Within rev-vdW-DF2//r2SCAN+rVV10, tetrakis(dimethylamido)hafnium adsorbed on bare Ru(0001) (1.01 nm² cell) (remark: this method missed its lab check on desorption; crowded by its periodic images) is found to have a molecular adsorption energy (negative if bound) of -3.24 eV.